{"compound": "Sc2SbPO6", "space_group": "R3m", "method": "DFT-PBEsol", "low-frequency dielectric constant": 11}
{"compound": "CaCd2P2", "space_group": "P-3m1", "system": "+2% biaxial strain in the (0001) plane", "method": "DFT-PBEsol", "remark": "doubtful", "low-frequency dielectric constant": 24}
{"compound": "orthorhombic ordered Cd₀.₂₅Mg₀.₇₅O", "space_group": "Pmm2", "method": "DFT-PBEsol", "low-frequency dielectric constant": 7}
{"compound": "rhombohedral ordered Hg₀.₂₅Mg₀.₇₅S", "space_group": "R3m", "method": "GAM", "low-frequency dielectric constant": 10}
{"compound": "trigonal PtNiSr₂O₆", "space_group": "P3̄m1", "method": "DFT-PBEsol", "remark": "doubtful", "low-frequency dielectric constant": 19}
{"compound": "Rb2Pt3S4", "space_group": "Fmmm", "system": "-1% biaxial strain in the (001) plane", "method": "DFT-PBEsol", "low-frequency dielectric constant": 10}
{"compound": "hexagonal ordered Li₃As₀.₅Sb₀.₅", "space_group": "P6̄m2", "method": "DFT (LDA)", "low-frequency dielectric constant": 12}
{"compound": "cubic ZrBaO₃", "system": "-1% biaxial strain in the (110) plane", "method": "DFT-PBEsol", "low-frequency dielectric constant": 72, "lab value": "unstrained ZrBaO3 (perovskite, Pm-3m): static permittivity 43 (298 K)"}